At the LAK on r²SCAN geometries level, an O atom (neighbours Ga at 1.78 Å (which has 3 O), Ga at 1.90 Å (4 O), In at 2.26 Å (5 O); 2.83 Å from the defect) at an O vacancy (charge +2; the missing O was bonded to 1 In, 1 Ga and 2 Zn; nearest metals In at 2.2 Å, Ga at 2.4 Å, Zn at 2.4 Å, Zn at 2.5 Å and In at 3.6 Å) in a-InGaZnO4 model prepared by cooling at 270 K/ps (remark: such values missed their lab check; a learned potential made the glass) shows a quadrupole coupling C_Q of ¹⁷O of 6.20 MHz and a field-gradient asymmetry η of 0.64.